Simulation summary

When a Ga atom (bonded to 4 O; 2.99 Å from the defect) at an O vacancy holding two H (charge +2; as one H on metal and a hydroxyl; the missing O was bonded to 2 Ga and 1 Zn; nearest metals Ga at 1.8 Å, Ga at 1.9 Å, Zn at 3.2 Å, Ga at 3.4 Å and Ga at 3.5 Å) in amorphous gallium-zinc oxide (2:1 Ga:Zn) is calculated with r²SCAN (remark: such values missed their lab check; a learned potential made the glass), the ⁷¹Ga quadrupole coupling constant (C_Q) is -28.9 MHz and the quadrupole asymmetry parameter η is 0.68. When a single Sn adatom at an A step (with a square microfacet) of Ru(0001) is calculated with transition-state theory on PBEsol (remark: the same calculation in r2SCAN+rVV10 missed its lab check on barriers), the hopping rate per path for step descent at 25 °C is 3.4e+06 s⁻¹, the hopping rate per path for step descent at 100 °C is 4.3e+07 s⁻¹, the hopping rate per path for step descent at 250 °C is 7.9e+08 s⁻¹ and the hopping rate per path for step descent at 400 °C is 4e+09 s⁻¹. When an O atom (neighbours In at 2.08 Å (which has 5 O), In at 2.12 Å (5 O), In at 2.24 Å (6 O), In at 2.27 Å (6 O); 3.43 Å from the defect) at an O vacancy (charge +2; the missing O was bonded to 4 In; nearest metals In at 2.3 Å, In at 2.5 Å, In at 2.6 Å, In at 2.7 Å and Zn at 3.2 Å) in amorphous indium-zinc oxide (5:1 In:Zn) is calculated with r2SCAN with half a core hole (remark: such values missed their lab check; a learned potential made the glass), the change in oxygen K-edge X-ray absorption onset energy from that of the same atom without the defect is -0.36 eV and the change in oxygen K-edge X-ray absorption centroid energy from that of the same atom without the defect is 0.49 eV. We ran PBEsol on r2SCAN geometries on vanadium diffusion via vacancies in tetragonal Nb4N3 (I4/mmm) (substitutional on the Nb site, paired with a Nb vacancy, chemical potentials limited by the elemental phases or spontaneous vacancy formation, competing compounds neglected) (remark: the same calculation in r2SCAN missed its lab check; diffusion in real samples may be far faster) and found that its diffusion activation energy at the equilibrium vacancy concentration under Nb-rich conditions is 5.38 eV and its diffusion activation energy at the equilibrium vacancy concentration under N-rich conditions is 3.35 eV. We ran r²SCAN on interstitial C near the SiO2/4H-SiC interfaces on both polar faces (model 3) (interface 2 of a-SiO2 with the carbon face, (000-1), of 4H-SiC, depth 0.6 Å in the SiO2, 1 C + 1 O bonds in the +2 charge state, 1 C + 1 H + 1 O + 1 Si bonds in the -2 charge state) (remark: one site in one model; a metastable level in HSE06; includes a wider rearrangement of the stack; the defect moves or rebonds away from this site; a charge may be bound only by the small cell; the same calculation in HSE06 missed its lab check) and found that its defect level (-1/-2) above EV of 4H-SiC is 2.53 eV. When Si–Si bond cleavage in SiF3-Si(GeH3)3 (SiGe cluster model) by H2O in aqueous solution (associative route in pure H₂O, 3 explicit waters in addition to the reactants) is calculated with ωB97M-V/C-PCM//B3LYP-D4 (remark: this method missed its lab check), the relative Gibbs energy of the pre-reactive complex (25 °C, separated reactants as zero) is 30.4 kJ mol⁻¹, the Gibbs energy of activation for TS1 measured from the separated reactants (Si-O formation and H transfer, 25 °C) is 56.5 kJ mol⁻¹, the ΔG of the first intermediate (adduct) vs. separated reactants at 25 °C is 31.5 kJ mol⁻¹, the free energy of the second transition state (Si–Si bond breaking) with respect to the isolated reactants at 25 °C is 92.5 kJ mol⁻¹, the G_rel of intermediate 2 after bond scission and attachment of a new group to the center (25 °C, reference: separated reactants) is 85.9 kJ mol⁻¹ and the ΔG of the product complex vs. separated reactants (25 °C) is -64.7 kJ mol⁻¹. We ran r2SCAN+rVV10//rev-vdW-DF2 on Si(CH3)2(CHCH2) adsorbate on Al/Cu-terminated η2-CuAl(001) slab (axes b < c < a) (remark: the same calculation in rev-vdW-DF2 missed its lab check) and found that its energy of formation from CH4(g), SiH4(g) and H2(g) is 1.68 eV. When Ag diffusion in bulk Cu is calculated with RPBE+D4 (remark: the same calculation in r2SCAN missed its lab check), the energy of Ag in the substitutional position above its ground-state configuration there is 0.00 eV and the energy of the Ag_Cu–v_Cu pair above the most favourable Ag configuration there is 1.54 eV. We ran DD-PBE0 on HSE06 geometries on silicon incorporated on the zirconium sublattice complexed with silicon incorporated on the zirconium sublattice in monoclinic ZrO2 (charge +1, spin 1/2, about C1 symmetry, nucleus: Zr with 7 O at 2.04 to 2.37 Å, 2.16 Å from the atom with the most spin) and found that its ⁹¹Zr nuclear quadrupole coupling constant (NQCC) is 30.3 MHz and its local spin population from Voronoi analysis is -0.005 electrons. We ran r2SCAN+rVV10 on the reaction La-O + HCl → La-Cl + H-O of one molecule with one La-O bond in amorphous La2Si2O7 (at one 2.41 Å bond picked for a low transition state, with the attacked La bonded to 7 O, and the leaving O to 1 Si and 2 La at angles of 97° and 121° to the bond, before the molecule comes) (remark: a learned potential made the glass) and found that its q_Bader(attacked La) is 2.23 e and its Bader charge on the leaving O atom is -1.55 e. We ran DD-PBE0 on HSE06 geometries on S on O's site next to Ti on Hf's site in monoclinic HfO2 (P21/c) (charge +1, spin 1/2, on the O site with 3 Hf at a mean 2.08 Å, about C1 symmetry, nucleus: O with 3 Hf at 2.07 to 2.13 Å, 3.05 Å from the atom with the most spin) (remark: this charge is never the stable one) and found that its isotropic ¹⁷O HFCC is -6.19 MHz, its ¹⁷O dipolar hyperfine coupling T (A∥ = a_iso + 2T) is -3.95 MHz, its ¹⁷O nuclear quadrupole coupling e²Qq/h is 1.85 MHz and its local spin population from Voronoi analysis is 0.027 electrons. When the elementary step AlH(CH3)2* → Al(CH3)2* + H* on RhAl(110) (Al/Rh termination, CH3 precoverage 7.9 nm⁻²) (in-plane cell area 1.01 nm²) is calculated with optB88-vdW//rev-vdW-DF2 (remark: this method puts whole depositions too far uphill), the energy change of the surface reaction, each species adsorbed on its own is -0.07 eV. We ran HSE06-D3(BJ)//r2SCAN+rVV10 on the reaction H* + H* → H2(g) (recombinative desorption) at two neighbouring rebonded atoms at a step's foot (Si-H and Ge-H) on otherwise Cl-covered Si(001)-2×1 with rebonded SB steps (4.73 nm² cell) (remark: r2SCAN+rVV10 missed its lab check on barriers) and found that its barrier height is 2.00 eV, its ΔE‡_rev (adsorbed products) is 0.03 eV and its overall energy barrier including desorption (largest rise from any state to a later one) is 2.05 eV. We ran r²SCAN on an O atom (bonded to 1 In, 1 Ga and 2 Zn; 2.80 Å from the defect) at an O vacancy holding one H (charge -1; as H on metal; the missing O was bonded to 2 In and 1 Ga; nearest metals In at 2.0 Å, In at 2.1 Å, Ga at 2.1 Å, Zn at 2.7 Å and Zn at 3.2 Å) in a-InGaZnO (In:Ga:Zn = 2:1:1) (remark: such values missed their lab check; a learned potential made the glass; it may ionize in a larger cell; metals trap two of the electrons, and in HSE06 such forms are almost never as stable as charge +1) and found that its nuclear quadrupole coupling constant C_Q of ¹⁷O is 1.53 MHz and its quadrupole asymmetry parameter η is 0.40. We ran optB88-vdW//rev-vdW-DF2 on adsorbed N(CH3)2 on the Al-terminated γ-phase TiAl(110) slab with a preadsorbed C coverage of 8.8 nm⁻² (in-plane cell area 1.37 nm²) (remark: the same calculation in rev-vdW-DF2 missed its lab check on clean surfaces; the surface itself rearranges; the layer rearranges into a lower form than its reference; an adsorbed state may be short-lived; may include a further rebuilding of the surface; the layer is metastable) and found that its energy of formation from CH4(g), NH3(g) and H2(g) is -0.17 eV and its coverage-induced change in adsorption energy from the clean surface (positive if weaker) is -0.98 eV. We ran HSE06-D3(BJ)//r2SCAN+rVV10 on the etch step (*Si)2(*SiH)SnH + H2O2(g) → (*Si)(*SiH)SnH(OH) + *Si(OH) (H2O2 breaking the Sn-Si back bond; Sn in place of the reacting Si atom) on (2×1)-reconstructed Si(100) surface with each dimer atom capped by a single H (simulation cell of 1.18 nm²) (remark: not checked against measurements) and found that its reactant adsorption energy (negative if bound) is -0.28 eV and its reaction energy ΔEr (product relative to isolated reactants) is -3.58 eV. We ran r²SCAN on interstitial N next to a vacancy of Ca in CaSi (Cmcm) and found that its defect relaxation volume (192-site supercell) is 5.5 Å³, its separation between the defect atom and its nearest Si neighbour is 1.70 Å, its distance from the N defect atom to the center of the vacant site is 3.79 Å and its Bader charge of the N defect atom is -2.12 e. When the exchange reaction SnCl2(g) + SiH2Cl2(g) → SnHCl(g) + SiHCl3(g) is calculated with ωB97X-D3(BJ), the S(products) − S(reactants) at 298 K and 1 bar is -3.9 J/(mol K) and the ΔZPE of reaction is -5.4 kJ mol⁻¹. We ran RPBE on rescaled PBEsol geometries on a free-standing (111) slab, 1 nm thick, of cubic Ni (Fm-3m) (5-layer slab) and found that its N(EF) is 1.80 states/(eV atom). We ran LDA on r2SCAN+rVV10 geometries on a wurtzite Al0.67Sc0.33N(0001) capacitor with short-circuited Pt(111) electrodes (8 cation planes, ordered alloy with zigzag chains of the minority cation, fcc Pt strained to the film, abrupt single-domain model, all outermost cations at the top interface replaced by Sc, polarization pointing away from the top interface) (remark: not checked against measurements) and found that its internal electric field along the film normal (positive along the polarization) is -1.1 MV/cm. When an ordered monolayer of the thiol C18H38S (R-SH → RS* + ½ H2, R = octadecyl) on clean niobium (110) surface (4.34 molecules/nm², 1 per cell) is calculated with optB88-vdW on rev-vdW-DF2 geometries (remark: this kind of calculation missed its lab check; such changes were mostly too negative; noisy by about 0.05 eV), the work-function modification Δϕ due to the coating is -2.10 eV. When interstitial vanadium diffusion in hexagonal Ti2AlN (P63/mmc) is calculated with RPBE on r2SCAN geometries, the magnetic moment of V at the transition state is 0.51 μB. We ran optB88-vdW//rev-vdW-DF2 on adsorbed CH3CCHC(CH2)O on θ-CuAl2(101) with mixed Al/Cu termination (remark: the same calculation in rev-vdW-DF2 missed its lab check) and found that its energy of formation from CH4(g), H2O(g) and H2(g) is 4.31 eV. We ran r2SCAN+rVV10 on HBr/F-terminated TiN(111), the F filling every site of the would-be next N layer (molecular adsorbate, areal density 1.08 nm⁻²) (remark: not checked against measurements; an idealized termination) and found that its adsorption energy (negative if bound) is -0.16 eV.